Calculated properties

Compound & Space group & Case & Theory & Remark & Result \\
\hline
PdSn & Pnma & (100) surface, 6.1 Å film & rev-vdW-DF2 & doubtful: it includes the strain energy of another functional's geometry & surface energy 1.15 J/m2 \\
Ta₂NbGe₆ (tantalum niobium germanide) & - & (001)-oriented film, about 14 Å thick ({0001} on the underlying hexagonal axes), with Hf for the outermost Ta & rev-vdW-DF2 & - & density of states within about 0.2 eV of the Fermi level 0.536 states/eV per atom \\
SbVSe4 & P2/m & - & DFT (LDA) & - & volume 22.0 Å³/atom \\
NbMnP & Pnma & (010) surface, 7.1 Å film & LDA (VWN) & - & density of states within about 0.2 eV of the Fermi level 0.950 states/eV per atom; spin polarisation near the Fermi level -19.34 %; largest spin moment on one atom 2.493 μB \\
L21 MnNi₂Al (110) surface & - & 4.0 Å film & DFT-PBEsol & - & net magnetic moment 1.11 μB/atom \\
Si₂C & C222₁ & - & PET-OMAD-S (machine-learned potential) & - & formation energy 0.33 eV/atom \\
HfMo₂ intermetallic & Fd3̄m & V_Hf[0] center, 24-atom cell, Hf-rich & DFT-PBEsol & - & formation energy 5.81 eV \\
Ti₃TaNbRu₅ intermetallic & Pm & - & DFT (LDA) & doubtful: it includes the strain energy of another functional's geometry & energy of mixing from Ti3Nb2Ru5 and Ti3Ta2Ru5 in the P2/m structure 0.226 meV/atom \\
Li₃Cd intermetallic & Fm3̄m & - & PET-OMAD-S (machine-learned potential) & - & volume 17.7 Å³/atom \\
TaNbO₅ (tantalum niobium oxide) & P2₁/m & F_O center (next to 1 Nb and 1 Ta), 1 in 20 & DFT (r2SCAN) & - & calculated widest gap near the Fermi level 2.199 eV; calculated gap between filled and empty levels 0.000 eV \\
InAlO₃ (indium aluminum oxide) & Cc & (010) surface, 6.1 Å film & hybrid DFT (HSE06) & - & electron affinity 3.95 eV \\
beta-SiC (110) surface & - & 7.7 Å film, hydrogen-capped & optB88-vdW & - & electron affinity 3.12 eV \\
Al₂AsPO₈ & I4̄ & Hg_Al center, 1 in 4 & DFT (LDA) & doubtful: it includes the strain energy of another functional's geometry & substitution energy 9.19 eV \\
Ta₄Nb₂CN₂ & P1 & - & DFT-PBEsol & - & formation energy -0.95 eV/atom \\
InGaB₂N₄ & I4̄ & In_B[0] center (site 2 of 2), 32-atom cell & DFT-PBEsol & - & mean outward shift of the defect site's first shell of neighbours 0.409 Å; largest shift of a host atom 0.424 Å \\
AlGa₃P₄ (aluminum gallium phosphide) & P4̄3m & - & DFT-PBE & - & calculated band gap 1.60 eV \\
NbMoS4 & Pmma & - & PBE+D3(BJ) & - & density 4.899 g/cm³; mean distance to the nearest neighbour 2.417 Å; lattice constant a 11.87 Å; lattice constant b 3.232 Å; lattice constant c 5.603 Å; mean distance from Nb to its 6 nearest neighbours 2.446 Å \\
FeSbS & P21/c & (010) surface, 5.8 Å film & DFT-PBE & doubtful: it includes the strain energy of another functional's geometry & surface energy 0.85 J/m2 \\
Al₅GaN₆ (aluminum gallium nitride) & P31m & (101̄0) surface, 9.4 Å film & DFT-PBEsol & - & ionization energy 5.89 eV \\
Mo₄S₃Se₃Te₂ & Pm & V_Mo[0] center (site 1 of 4), 24-atom cell, from the pure elements & optB86b-vdW & doubtful: it includes the strain energy of another functional's geometry & formation energy 5.31 eV \\
TaNbN₂ (tantalum niobium nitride) & P6̄m2 & - & DFT-PBEsol & - & bulk modulus 356 GPa \\
GeSb2SeTe3 & R3m & neutral Sb vacancy (site 1 of 2), 28-atom cell & rev-vdW-DF2 & - & calculated gap between filled and empty levels 0.000 eV \\
GaSe (gallium selenide) & P6̄m2 & atomically thin sheet, 1 layer & PBE+D3(BJ) & - & cleavage energy 0.30 J/m2 \\
Cu₃Sn intermetallic & P6₃/mmc & (101̄0) surface, 9.7 Å film & DFT-PBE & - & density of states within about 0.2 eV of the Fermi level 0.385 states/eV per atom \\